Simulation summary

Q: What does HSE06 give for a Tc atom occupying a Ti lattice site in rutile titanium dioxide (charge -1, spin 1, about D2h symmetry, nucleus: Ti with 6 O at 1.86 to 2.05 Å, 2.84 Å from the atom with the most spin, mean of 2 alike) (remark: not checked against measurements)?
A: The quadrupole coupling eQVzz/h of ⁴⁷Ti is 16.8 MHz and the field-gradient asymmetry η is 0.68.